Computed values

At the r²SCAN+rVV10 level, the etch step CF3I(g) → CF3 (on 1 O) + I (on 2 Hf) (CF3I breaking its C-I bond) on clean m-HfO2(001) (cell area 1.06 nm²) (remark: the surface is metastable, as it has a lower form) shows a I-C distance at the transition state (a bond that the reaction breaks) of 2.57 Å and a lower bound on the transition state's imaginary frequency of 252 cm-1.